Calculated properties

With r²SCAN+rVV10, we obtain for Pr(ClO3)3·2H2O [P212121] a dNN(H–O) of 0.97 Å, a dNN(Cl–O) of 1.47 Å and a dNN(Pr–O) of 2.46 Å.

Calculations on rhombohedral Al7Ag2La2Ca [R-3m, No. 166] with r²SCAN yield a dNN(Ag–Al) of 2.69 Å, a smallest aluminum–aluminum separation d_min of 2.78 Å, a dNN(Ca–Ag) of 3.28 Å and a dNN(La–Al) of 3.30 Å.

With r²SCAN, we obtain for hexagonal Rh3NdSi2 [P6/mmm, No. 191] a dNN(Rh–Si) of 2.43 Å and a dNN(Nd–Si) of 3.22 Å.

Calculations on cubic Mg3Ce [Fm-3m, No. 225] with r²SCAN yield a dNN(Ce–Mg) of 3.22 Å and a smallest magnesium–magnesium separation d_min of 3.22 Å.

With r²SCAN, we obtain for orthorhombic antimony orthophosphate [Cmcm, No. 63] a dNN(P–O) of 1.52 Å and a dNN(Sb–O) of 2.14 Å.

Calculations on monoclinic Pt2FeK2O6 [C2/m, No. 12] with r²SCAN+U yield a dNN(Pt–O) of 2.04 Å, a dNN(Fe–O) of 2.13 Å and a dNN(K–O) of 2.69 Å.

Calculations on monoclinic SbN2Te2 [C2/m, No. 12] with r²SCAN+rVV10 yield a smallest nitrogen–nitrogen separation d_min of 1.09 Å and a dNN(Sb–Te) of 2.98 Å.

With r²SCAN+rVV10, we obtain for rhombohedral ScHBr2 [R3m, No. 160] a dNN(Sc–H) of 2.07 Å and a dNN(Sc–Br) of 2.77 Å.

Calculations on tetragonal ZnCuF4 [I-4, No. 82] with r²SCAN yield a dNN(Cu–F) of 1.88 Å and a dNN(Zn–F) of 1.91 Å.

Calculations on monoclinic IrCa4Ge [C2/c, No. 15] with r²SCAN yield a dNN(Ca–Ir) of 2.90 Å and a dNN(Ca–Ge) of 3.08 Å.

Calculations on tetragonal Ni15Fe4As [P4/mmm, No. 123] with r²SCAN yield a smallest nickel–nickel separation d_min of 2.47 Å, a dNN(Fe–Ni) of 2.48 Å and a dNN(Ni–As) of 2.49 Å.

Calculations on orthorhombic Mn2AcBa3O8 [Amm2, No. 38] with r²SCAN+U yield a dNN(Mn–O) of 1.91 Å, a dNN(Ac–O) of 2.60 Å and a dNN(Ba–O) of 2.66 Å.

With r²SCAN, we obtain for YRhBN [P4/nmm] a dNN(B–N) of 1.49 Å, a dNN(Rh–B) of 2.18 Å and a dNN(Y–N) of 2.28 Å.

With r²SCAN+rVV10, we obtain for monoclinic RbAs2Cl8 [C2/m, No. 12] a dNN(As–Cl) of 2.18 Å and a dNN(Rb–Cl) of 3.41 Å.

Calculations on trigonal V2IrCsO8 [P-3, No. 147] with r²SCAN yield a dNN(V–O) of 1.62 Å, a dNN(Ir–O) of 1.92 Å and a dNN(Cs–O) of 3.25 Å.

With r²SCAN, we obtain for monoclinic AgRh2Ba8 [C2/m, No. 12] a dNN(Ba–Rh) of 2.74 Å and a dNN(Ba–Ag) of 3.46 Å.

With r²SCAN+rVV10, we obtain for monoclinic TlRbPSe4 [P21/m, No. 11] a dNN(P–Se) of 2.17 Å, a dNN(Tl–Se) of 3.29 Å and a dNN(Rb–Se) of 3.37 Å.

Calculations on rhombohedral VCr2LiO6 [R3, No. 146] with r²SCAN+U yield a dNN(V–O) of 1.78 Å, a dNN(Li–O) of 1.91 Å and a dNN(Cr–O) of 1.93 Å.

With r²SCAN, we obtain for orthorhombic Al8Rh2Ca [Pbam, No. 55] a dNN(Rh–Al) of 2.37 Å and a dNN(Ca–Al) of 3.15 Å.

Calculations on cubic Cr4NiZnS8 [F-43m, No. 216] with r²SCAN yield a dNN(Ni–S) of 2.28 Å, a dNN(Zn–S) of 2.32 Å and a dNN(Cr–S) of 2.40 Å.

Calculations on Co3O2(BO3) [Pbam] with r²SCAN+U yield a dNN(B–O) of 1.36 Å and a dNN(Co–O) of 1.92 Å.

With r²SCAN+rVV10, we obtain for tetragonal AuAs3Te4 [I4/mmm, No. 139] a dNN(Au–Te) of 2.89 Å and a dNN(As–Te) of 2.91 Å.

Calculations on hexagonal AlTi5 [P-62m, No. 189] with r²SCAN yield a smallest titanium–titanium separation d_min of 2.79 Å and a dNN(Ti–Al) of 2.82 Å.

With r²SCAN, we obtain for tetragonal Mg2As [I4/mmm, No. 139] a dNN(Mg–As) of 2.66 Å.